First-principles data

As measured, SnS2 (P-3m1) has an electron affinity of 4.16 eV (single crystal, 300 K, slight surface contamination, possible band bending, XPS and IPES). When a 2D form of 2H-stannic sulfide (1 layer) is calculated with PBE+D3(BJ), the electron affinity χ is 5.23 eV.